WC gives SrGeF [#166] a mean electron mass of 0.07 m_e. vdW-DF-C09 gives the (100) surface of Y2RuF2 [I4/mmm] (3.5 Å film) a density of states within about 0.2 eV of the Fermi level of 0.215 states/eV per atom. SCAN+rVV10 predicts that Pt-site Sn (SnPt) (11-fold site) in Pt$_{2}$Si [#157] (1 in every 18 substituted) has a density of states within about 0.4 eV of the Fermi level of 0.241 states/eV per atom. DFT (PBEsol) gives NbIr (101) [#123] (6.9 Å thick film) (remark: doubtful: the cells may differ in a second way, such as a distortion that only some of them made, so their differences needn't come from the stated change) a surface energy of 2.70 J/m2.